PbHg2SSe2 (space group #164) / GGA-PBE / elastic constant C33 80.43 GPa / elastic constant C44 15.16 GPa